DFT results

| Crystal | System | Method | Mayer bond order (MBO) of the additional H–Al bond linking the reactants | net Hirshfeld charge on the first reactant moiety [e] |
|---|---|---|---|---|
| reactant complex of the gas-phase ligand exchange Ir(EtCp)(cod) + AlCl3 → Ir(cod)Cl + Al(EtCp)Cl2 | singlet; cod: 1,5-cyclooctadiene | ωB97X-D3(BJ) | 0.15 | 0.31 |